Computed values

r²SCAN gives Ba4RhGa3 [Pmm2] a CIE L* of 76, an a* (CIELAB colour) of 1, a yellowness (b*) of 2 and a metric chroma C*_ab of 2.

r²SCAN predicts that Pd15HfY4 [P4/mmm] has a CIE L* of 78, an a* (CIELAB colour) of 0.00, a yellowness (b*) of -7 and a metric chroma C*_ab of 7.

r²SCAN predicts that CuNi3Co2 [P4/mmm] has a CIE L* of 85, an a* (CIELAB colour) of 1, a yellowness (b*) of 3 and a metric chroma C*_ab of 3.

r²SCAN gives Zn2AuSc3 [P-3m1] a CIE L* of 73, an a* (CIELAB colour) of 1, a yellowness (b*) of 4 and a metric chroma C*_ab of 4.

r²SCAN gives Al6AuY2Si4 [R-3m] a CIE L* of 75, an a* (CIELAB colour) of 2, a yellowness (b*) of 2 and a metric chroma C*_ab of 2.

r²SCAN gives SnCd2Li4 [R-3m] a CIE L* of 71, an a* (CIELAB colour) of 15, a yellowness (b*) of 2 and a metric chroma C*_ab of 16.

r²SCAN gives BaLaMg2 [P4/mmm] a CIE L* of 80, an a* (CIELAB colour) of -5, a yellowness (b*) of 8 and a metric chroma C*_ab of 9.

r²SCAN gives GaRu4Zr5 [P4/mmm] a CIE L* of 78, an a* (CIELAB colour) of 2, a yellowness (b*) of 3 and a metric chroma C*_ab of 3.

r²SCAN predicts that ZnIrTi [Cmcm] has a CIE L* of 74, an a* (CIELAB colour) of 0.00, a yellowness (b*) of -2 and a metric chroma C*_ab of 2.

r²SCAN predicts that AlAu3Mg [Pmmm] has a CIE L* of 90, an a* (CIELAB colour) of 0.00, a yellowness (b*) of 3 and a metric chroma C*_ab of 3.

r²SCAN predicts that Sr3CaMg3 [Cmmm] has a CIE L* of 80, an a* (CIELAB colour) of 5, a yellowness (b*) of 5 and a metric chroma C*_ab of 7.

r²SCAN gives YbPdSb [Pnma] a CIE L* of 67, an a* (CIELAB colour) of -2, a yellowness (b*) of -5 and a metric chroma C*_ab of 6.

r²SCAN gives Nb5TiC5 [C2/m] a CIE L* of 77, an a* (CIELAB colour) of -2, a yellowness (b*) of 5 and a metric chroma C*_ab of 5.

r²SCAN predicts that Zn2Pd2ScLa [P-3m1] has a CIE L* of 77, an a* (CIELAB colour) of 7, a yellowness (b*) of 9 and a metric chroma C*_ab of 12.

r²SCAN gives Pt8PdCa3 [R3m] a CIE L* of 83, an a* (CIELAB colour) of -2, a yellowness (b*) of 6 and a metric chroma C*_ab of 6.

r²SCAN predicts that CaCu5-type Cu5Sr [P6/mmm] has a CIE L* of 82, an a* (CIELAB colour) of 0.00, a yellowness (b*) of 6 and a metric chroma C*_ab of 6.

r²SCAN gives In4Ag4Ca3 [Immm] a CIE L* of 82, an a* (CIELAB colour) of 0.00, a yellowness (b*) of 0.00 and a metric chroma C*_ab of 0.00.

r²SCAN gives CoMnB2 [Amm2] a CIE L* of 77, an a* (CIELAB colour) of 0.00, a yellowness (b*) of 3 and a metric chroma C*_ab of 3.

r²SCAN predicts that Ga2In5 [P4/mbm] has a CIE L* of 97, an a* (CIELAB colour) of 0.00, a yellowness (b*) of 0.00 and a metric chroma C*_ab of 0.00.

r²SCAN gives RhCa2C2 [P-3m1] a CIE L* of 71, an a* (CIELAB colour) of -14, a yellowness (b*) of 3 and a metric chroma C*_ab of 14.

r²SCAN predicts that RhNb2Ta [P42/mmc] has a CIE L* of 85, an a* (CIELAB colour) of -2, a yellowness (b*) of 0.00 and a metric chroma C*_ab of 2.

r²SCAN predicts that PdRhSr2N [P4/mmm] has a CIE L* of 78, an a* (CIELAB colour) of -3, a yellowness (b*) of 4 and a metric chroma C*_ab of 5.

r²SCAN predicts that GaY6Si2 [Immm] has a CIE L* of 76, an a* (CIELAB colour) of 2, a yellowness (b*) of 1 and a metric chroma C*_ab of 2.

r²SCAN predicts that Ir6MnW [P4/mmm] has a CIE L* of 84, an a* (CIELAB colour) of -1, a yellowness (b*) of -1 and a metric chroma C*_ab of 1.